Computed values

According to r2SCAN+rVV10 on r2SCAN geometries, an excess Ga atom in non-crystalline HfO₂ (defect charge +3, E_F at mid-gap, mean over cells (lowest-energy site in each)) (remark: not checked against measurements; a learned potential made the glass) has a solution energy (against bulk Ga) of -0.56 eV and a solution energy (against a free Ga atom) of -3.59 eV.
At the r2SCAN on r2SCAN+rVV10 geometries level, one NH3 molecule in amorphous-phase GeSe₂ (most favorable site in one cell, center to nearest glass atom 1.65 Å before insertion, shortest contact after insertion 2.00 Å for N–Ge) (remark: not checked against measurements; a learned potential made the glass; bonds of the glass change) shows a solution energy (from the free gas, negative if bound) of -0.40 eV.